First-principles data

AlCpI adsorbed on Al/Ir-terminated IrAl(110)
functional: rev-vdW-DF2
Al-I bond length within the adsorbate: 2.53 Å

thermal atomic layer deposition of rhodium on Rh(111) from (1,3-butadiene)(cyclopentadienyl)rhodium with HI as the first co-reactant and H2 as the second, doses: 10 Pa for 2 s then 100 Pa for 10 s then 100 Pa for 10 s, with 5 s purges
functional: a mean-field microkinetic model on r²SCAN+rVV10//rev-vdW-DF2 (worse than guessing on published processes)
remark: this model missed its lab check; the precursor already loosens a ligand as it lands; the model has no sink for the precursor's carbon, so any that stays limits growth; no sign that the precursor is stable; the slab's lower magnetic state isn't used
highest temperature of the ALD window (scanned from 50 to 400 °C): 400 °C

a-Al2O3/a-Si3N4 interface with a nearby nitrogen vacancy, z = 0.2 Å into a-Si3N4 (z = 0 at interface 2), bonding neighbors: 2 Al, 2 Si, EF = 0 at the a-Si3N4 VBM, N2 molecules as chemical potential reference
functional: HISS
remark: one site in one model; the defect moves or rebonds away from this site; includes a wider rearrangement of the stack; not checked against measurements
formation energy (charge +2): 0.70 eV

clean Mo(110) surface, band of the up-and-down vibration of H bonded to three Mo (mixed with the in-plane vibration of H bonded to three Mo; one mode per cell) at the reacting site before the step Br* + H* → HBr (earlier: HBr dissociates at a bond to H), 1.1 nm² supercell
functional: rev-vdW-DF2
remark: such values missed their lab check in r2SCAN+rVV10
harmonic wavenumber: 1157 cm-1